{"formula": "cobalt hafnium niobium selenide Co2HfNb4Se12", "sg": "C2/m", "xc": "r²SCAN+rVV10", "nearest neighbours (Co–Se) [Å]": 2.34, "nearest neighbours (Nb–Se) [Å]": 2.52, "nearest neighbours (Hf–Se) [Å]": 2.59}
{"formula": "Y3Mg3Ir2Zn", "sg": "P-62m", "xc": "r²SCAN", "nearest neighbours (Mg–Zn) [Å]": 2.73, "nearest neighbours (Mg–Ir) [Å]": 2.81, "nearest neighbours (Y–Ir) [Å]": 2.99}